First-principles data

Within rev-vdW-DF2, N2H4* → 2 NH2* on F-precovered Rh(111) (11.9 F/nm²) (1.01 nm² surface supercell) (remark: this method missed its lab check on clean surfaces' barriers) is found to have a barrier height from the adsorbed reactant to the transition state of 2.16 eV and an E_TS(covered) − E_TS(clean), both relative to the gas phase of 0.07 eV. CCHCHCHCC(a) → CCCHCHCC(a) + H(a) on the Ir(100) facet was studied in RPBE//rev-vdW-DF2, where its barrier height from the adsorbed reactant to the transition state equals 0.56 eV.